## Nb3Ir5 (space group Cmmm)
r²SCAN results
remark: the magnetic order is undecided
maximum local moment m_max: 0.28 Bohr magnetons
magnetic polarization J: 0.00 T
modulus of the electron spin polarization P(EF): 0.00 %
magnetic energy difference ΔE = E_other − EFM (lowest-energy other order): -3 meV per magnetic atom

## Mn8FeNi9Al18 (space group C2/m)
r²SCAN results
maximum local moment m_max: 3.06 Bohr magnetons
magnetic polarization J: 0.65 T
modulus of the electron spin polarization P(EF): 5 %
magnetic energy difference ΔE = E_other − EFM (lowest-energy other order): 6 meV per magnetic atom